DFT results

NdRuSiF (space group P4/nmm) was studied in r²SCAN, where its K0 equals 119 GPa.